DFT results

In4SbP3 (space group P-43m) was studied in HSE06 (remark: doubtful: it includes the strain energy of another functional's geometry), where its formation energy referenced to the F-43m phases of InP and InSb equals 44.36 meV atom⁻¹.